Computed values

Compound & Symmetry & System & Theory & Remark & Result & experimental value \\
\hline
HfZrTi$_2$O$_8$ & P1, #1 & - & DFT (PBE) & - & direction-averaged optical dielectric constant 6.226; mean long-wavelength refractive index 2.495 & - \\
TiTaCo$_6$ & P4/mmm, #123 & neutral H$_\text{i}$, 32-site supercell, all Δμ = 0 relative to the elemental phases & MS2 & doubtful: it includes the strain energy of another functional's geometry & defect formation enthalpy ΔH$_f$ 0.03 eV & - \\
C & R$\bar{3}$m, #166 & 2D form, 5L & rev-vdW-DF2 & - & valence band maximum below the vacuum level 4.48 eV & C (graphene, P6/mmm): ionisation energy = 4.6 eV (monolayer) \\
CrNbO$_4$ & I4$_1$md, #109 & - & DFT (PBE) & - & mean atomic volume 11.1 Å3/atom & - \\
GaAs & - & P$_\text{As}$, 1 out of 16 & HSE06@PBE & - & calculated largest E$_g$ near the Fermi energy 0.938 eV; calculated HOMO-LUMO gap 0.938 eV & undoped GaAs (zincblende, F-43m): band gap = 1.43 eV \\
YGaAl$_2$N$_4$ & P3m1, #156 & neutral V$_\text{N}$ (next to 3 Al and 1 Ga), simulation box of 32 atoms & DFT-LDA & - & calculated largest E$_g$ near the Fermi energy 1.937 eV; calculated HOMO-LUMO gap 0.000 eV & - \\
Hf$_2$NiCu & Amm2, #38 & - & optB88-vdW & - & N(E) within ~0.2 eV of E$_F$ 0.963 states/eV per atom; mean magnitude of the group velocity on the Fermi surface 2.221 10⁵ m/s & - \\
NiCuAl & P3m1, #156 & - & MACE-MPA-0 (machine-learned potential) & - & shear modulus (VRH average) 48.40 GPa; aggregate Young's modulus Y (VRH) 129.3 GPa; elastic constant C$_{11}$ 197.8 GPa; elastic constant C$_{12}$ 89.94 GPa; elastic constant C$_{13}$ 86.65 GPa; elastic constant C$_{33}$ 264.6 GPa & - \\
B1 ZnO & - & (110) facet, 6.0 Å thick & r2SCAN meta-GGA & - & E$_{vac}$ − E$_{CBM}$ 4.87 eV & ZnO (phase not stated): electron affinity = 4.1 eV (from conduction band level relative to vacuum) \\
InGaSe$_2$ & P$\bar{3}$m1, #164 & 2D form, 3L & r2SCAN+D4 & doubtful & E$_{vac}$ − E$_{CBM}$ 4.57 eV & - \\
Al$_2$In$_2$PAs$_3$ & Amm2, #38 & - & HSE06 hybrid DFT & - & calculated band-gap energy 1.65 eV & - \\
4H-Ag & P63/mmc & (0001) surface, 4.8 Å film & DFT-LDA & doubtful: it includes the strain energy of another functional's geometry & E$_{surf}$ 1.14 J m⁻² & Ag (Fm-3m): mean surface energy = 1.14 J/m² \\
TiSiO$_4$ & Pmn2$_1$, #31 & - & DFT (PBE) & - & ΔH$_f$ -2.72 eV per atom & - \\
Hf3Ge2 & P4/mbm & - & SCAN & - & N(E) within ~0.4 eV of E$_F$ 0.622 states/eV per atom & - \\
In$_3$GaO$_6$ & R3, #146 & - & DFT (PBEsol) & doubtful: it includes the strain energy of another functional's geometry & ΔH$_f$ -1.68 eV per atom & - \\
zinc-blende AlAs & F-43m & (110) surface, 14.2 Å film & PBE+D3 & - & valence band maximum below the vacuum level 5.38 eV & AlAs (F-43m): ionisation energy = 6 eV \\
2H-SnS$_2$ & - & 2D form, 4L & PBE+D3 & - & valence band maximum below the vacuum level 6.61 eV & SnS2 (P-3m1): ionisation energy = 6.54 eV \\
CrCl$_3$ & - & 2D form & WC & - & E$_{vac}$ − E$_{CBM}$ 4.70 eV & - \\
ZnCr$_2$O$_2$Se$_2$ & Cm, #8 & - & DFT (PBEsol) & - & lattice parameter along the a axis 11.92 Å; b-axis lattice constant 6.450 Å; cell parameter along the c axis 6.642 Å & - \\
Al$_3$PN$_2$ & Cmc2$_1$, #36 & (110) facet, 5.0 Å thick & PBE+D3(BJ) & - & valence band maximum below the vacuum level 5.98 eV & - \\
GaBN2 & P3m1 & (11-20) surface, 8.6 Å film & DFT (PBEsol) & - & valence band maximum below the vacuum level 5.21 eV & - \\
Ba$_2$ScTaO$_6$ & Amm2, #38 & - & DFT (PBE) & - & B$_0$ 118 GPa & - \\
Li$_3$Sb & P6$_3$/mmc, #194 & - & DFT-LDA & - & lattice parameter along the a axis 4.565 Å; cell parameter along the c axis 8.115 Å & a = 4.7, c = 8.31 Å (Na3As type) \\
NiCu$_2$Al & F$\bar{4}$3m, #216 & (110) facet, 6.0 Å thick & r2SCAN meta-GGA & - & WF 4.90 eV & - \\